* freestanding (010)-oriented monoclinic Hf₀.₅Zr₀.₅O₂ (P21/c) thin film with a thickness of 6 cation layers, alternating Hf and Zr planes, 1 HF adsorbed per 27 Å² cell on each surface: r2SCAN+rVV10 (remark: not checked against measurements; sensitive to the arrangement of H; the k-mesh can miss a band edge) ionisation energy (mean of both faces) 7.88 eV, mean electron affinity of the two faces 3.42 eV, computed E_gap (counting any surface states) 4.5 eV
* otherwise H-covered Si(001)-2×1, reaction GeH2(g) → GeH2* (addition to dangling bonds; the Ge atom bridges the two sites) at the two atoms of one dimer (bare Si and bare Si), 2.36 nm² cell: r2SCAN+rVV10 (remark: not checked against measurements; one of the step's bonds has already formed) adsorption energy prior to reaction, negative for binding -2.11 eV